{"formula": "amorphous In-Zn-O with In:Zn = 1:5", "case": "O atom (bonded to 1 In and 3 Zn at 1.97 to 2.16 Å), defect-free quenched configuration #1", "xc": "r²SCAN", "remark": "such values missed their lab check; a learned potential made the glass", "¹⁷O quadrupole coupling constant (C_Q) [MHz]": -2.68, "quadrupolar asymmetry": 0.29}
{"formula": "amorphous 2:3:1 indium-gallium-zinc oxide", "case": "O atom (bonded to 2 In and 1 Zn; 2.83 Å from the defect) at interstitial H (charge -1; as H on metal; nearest metals In at 1.8 Å, In at 2.1 Å, Ga at 2.9 Å, In at 3.0 Å and Ga at 3.4 Å)", "xc": "LAK on r²SCAN geometries", "remark": "such values missed their lab check; a learned potential made the glass; usually not the lowest form at this charge", "¹⁷O quadrupole coupling constant (C_Q) [MHz]": 4.75}
{"formula": "am-InGaZnO4", "case": "O atom (bonded to 2 In, 1 Ga and 1 Zn; 2.86 Å from the defect) at interstitial H (charge +1; as a hydroxyl; nearest metals In at 2.5 Å, In at 2.7 Å, Ga at 2.7 Å, Ga at 2.9 Å and In at 3.1 Å)", "xc": "LAK on r²SCAN geometries", "remark": "such values missed their lab check; a learned potential made the glass", "¹⁷O quadrupole coupling constant (C_Q) [MHz]": 2.40}
{"formula": "amorphous 1:3:2 indium-gallium-zinc oxide", "case": "O atom (bonded to 1 In, 2 Ga and 1 Zn; 3.83 Å from the defect) at an O vacancy holding one H (charge -1; as H on metal; the missing O was bonded to 1 Ga and 3 Zn; nearest metals Ga at 1.6 Å, Zn at 1.6 Å, Ga at 2.0 Å, Ga at 3.2 Å and Ga at 3.3 Å)", "xc": "LAK on r²SCAN geometries", "remark": "such values missed their lab check; a learned potential made the glass; it may ionize in a larger cell; metals trap two of the electrons, and in HSE06 such forms are almost never as stable as charge +1", "¹⁷O quadrupole coupling constant (C_Q) [MHz]": 3.52}